Cl solute at the Σ19 (116)/[1-10] symmetrical tilt grain boundary of bcc Mo, 0.61 nm² per solute atom / DFT (PBEsol) (remark: the same calculation in r2SCAN missed its lab check) / E_seg at the most favorable segregation site, relative to a substitutional site in bulk Mo (negative if bound): -2.92 eV